Computed values

KCaSb (space group P4/nmm, No. 129) by r2SCAN+rVV10 -> mass per unit volume 2.90 g/cc, energy above the lowest-energy combination of other phases 12 meV per atom, cohesive energy 2.95 eV per atom
LuHS (space group P4/nmm, No. 129) by r2SCAN+D4 -> mass per unit volume 8.13 g/cc, energy above the lowest-energy combination of other phases 91 meV per atom
NbO2(ClO2) (space group P21, No. 4) by r2SCAN+rVV10 -> mass per unit volume 3.69 g/cc, energy above the lowest-energy combination of other phases 217 meV per atom, cohesive energy 4.79 eV per atom
HfMnB4 (space group Cmmm, No. 65) by r2SCAN -> mass per unit volume 8.74 g/cc, energy above the lowest-energy combination of other phases 34 meV per atom, cohesive energy 6.40 eV per atom, N(E_F) 0.24 per eV per atom
ThPaSbTe (space group F-43m, No. 216) by r2SCAN+rVV10 -> mass per unit volume 10.71 g/cc, cohesive energy 5.55 eV per atom, N(E_F) 0.685 per eV per atom
BaSrTiO4 (space group I4mm) by r2SCAN -> mass per unit volume 5.51 g/cc, energy above the lowest-energy combination of other phases 24 meV per atom, cohesive energy 6.13 eV per atom
RbBiSe2 (space group R-3m, No. 166) by r2SCAN+rVV10 -> mass per unit volume 5.94 g/cc, cohesive energy 3.11 eV per atom
NaLaHgI6 (space group P3) by PBE -> mass per unit volume 4.36 g/cc, energy above the lowest-energy combination of other phases 55 meV per atom, cohesive energy 2.51 eV per atom
La2IrI2 (space group P-3m1, No. 164) by r2SCAN+rVV10 -> mass per unit volume 6.95 g/cc, cohesive energy 5.11 eV per atom, N(E_F) 0.626 per eV per atom
MgSiF6 (magnesium silicofluoride) (space group Imma, No. 74) by r2SCAN+rVV10 -> mass per unit volume 2.31 g/cc, energy above the lowest-energy combination of other phases 122 meV per atom, cohesive energy 5.02 eV per atom
La2Th3Sn3B (space group P63/mcm) by r2SCAN+rVV10 -> mass per unit volume 8.57 g/cc, energy above the lowest-energy combination of other phases 24 meV per atom, cohesive energy 5.61 eV per atom, N(E_F) 0.49 per eV per atom
CuAuH2S2 (space group Cmme, No. 67) by r2SCAN+D4 -> mass per unit volume 5.49 g/cc, energy above the lowest-energy combination of other phases 60 meV per atom
KLiBe2F6 (space group I4, No. 79) by r2SCAN -> mass per unit volume 2.07 g/cc, energy above the lowest-energy combination of other phases 20 meV per atom, cohesive energy 4.90 eV per atom
Y2MgCdPb2 (space group Immm, No. 71) by r2SCAN -> mass per unit volume 7.65 g/cc, energy above the lowest-energy combination of other phases -12 meV per atom, N(E_F) 0.27 per eV per atom
Na3SrW4O7N5 (space group P1, No. 1) by r2SCAN -> mass per unit volume 7.44 g/cc, energy above the lowest-energy combination of other phases 47 meV per atom, cohesive energy 5.72 eV per atom
In2S (diindium sulfide) (space group P-3m1, No. 164) by r2SCAN+rVV10 -> mass per unit volume 5.85 g/cc, energy above the lowest-energy combination of other phases 83 meV per atom, cohesive energy 3.18 eV per atom, N(E_F) 0.29 per eV per atom [observed: In2S (phase not stated): density = 5.87 g/cm³]
GaZrS3 (space group P-3m1, No. 164) by r2SCAN+rVV10 -> mass per unit volume 3.82 g/cc, energy above the lowest-energy combination of other phases 4 meV per atom, cohesive energy 5.03 eV per atom
MgAl2Te2S2 (space group R-3m, No. 166) by r2SCAN -> mass per unit volume 3.50 g/cc, energy above the lowest-energy combination of other phases 7 meV per atom, cohesive energy 3.82 eV per atom
K6Au3S2 (space group Immm, No. 71) by r2SCAN -> mass per unit volume 4.32 g/cc, energy above the lowest-energy combination of other phases 51 meV per atom, cohesive energy 2.74 eV per atom, N(E_F) 0.13 per eV per atom
YPaPt4 (space group P4/mmm, No. 123) by r2SCAN -> mass per unit volume 15.63 g/cc, energy above the lowest-energy combination of other phases 11 meV per atom, cohesive energy 6.73 eV per atom, N(E_F) 0.37 per eV per atom
GeP (germanium monophosphide) (space group Fm-3m, No. 225) by PBEsol -> mass per unit volume 5.13 g/cc, N(E_F) 0.27 per eV per atom [observed: GeP (tetragonal high-pressure phase (distorted NaCl), quenched, I4mm): density = 4.9 g/cm³ (X-ray density)]
RbY(SeO3)2 (space group Pnma, No. 62) by r2SCAN -> mass per unit volume 4.03 g/cc, energy above the lowest-energy combination of other phases -35 meV per atom, cohesive energy 4.63 eV per atom
Cs2LiIrI6 (space group Fm-3m) by r2SCAN -> mass per unit volume 5.32 g/cc, energy above the lowest-energy combination of other phases 76 meV per atom, cohesive energy 2.77 eV per atom
CaZn2Ge2 (space group I4/mmm) by r2SCAN -> mass per unit volume 5.47 g/cc, energy above the lowest-energy combination of other phases 22 meV per atom, cohesive energy 2.93 eV per atom, N(E_F) 0.21 per eV per atom
RhCd (space group Pm-3m, No. 221) by r2SCAN -> mass per unit volume 10.97 g/cc, energy above the lowest-energy combination of other phases 38 meV per atom, cohesive energy 3.35 eV per atom, N(E_F) 0.60 per eV per atom
Cs2AgGeCl5 (space group Cm) by r2SCAN -> mass per unit volume 3.61 g/cc, energy above the lowest-energy combination of other phases 21 meV per atom, cohesive energy 3.11 eV per atom
Li2MgZrS4 (space group C2/m) by r2SCAN -> mass per unit volume 3.01 g/cc, energy above the lowest-energy combination of other phases 24 meV per atom, cohesive energy 4.49 eV per atom
cubic Laves phase TaBe2 by r2SCAN -> mass per unit volume 9.59 g/cc, energy above the lowest-energy combination of other phases 31 meV per atom, cohesive energy 5.40 eV per atom, N(E_F) 0.41 per eV per atom [observed: density = 9.577 g/cm³ (X-ray density)]
Y2TiSiO7 (space group Cm) by r2SCAN -> mass per unit volume 3.98 g/cc, energy above the lowest-energy combination of other phases 32 meV per atom, cohesive energy 6.96 eV per atom
BaRh4Sn6 (space group P-6m2, No. 187) by r2SCAN -> mass per unit volume 9.12 g/cc, energy above the lowest-energy combination of other phases 67 meV per atom, cohesive energy 4.44 eV per atom, N(E_F) 0.41 per eV per atom
TcRu2 (space group P63/mmc) by r2SCAN -> mass per unit volume 12.11 g/cc, energy above the lowest-energy combination of other phases 17 meV per atom, cohesive energy 6.34 eV per atom, N(E_F) 0.76 per eV per atom
delafossite silver nickel oxide (space group R-3m, No. 166) by PBE -> mass per unit volume 7.06 g/cc, energy above the lowest-energy combination of other phases -22 meV per atom, cohesive energy 3.96 eV per atom, N(E_F) 0.46 per eV per atom